DFT results

crystal; system; functional; remark; ¹⁷O NMR quadrupolar coupling parameter C_Q [MHz]; electric field gradient asymmetry parameter
InGaZnO4 in the amorphous state; O atom (bonded to 3 In at 2.02 to 2.21 Å), defect-free, quenched sample 4; DFT (r2SCAN); "such values missed their lab check; a learned potential made the glass"; 5.36; 0.76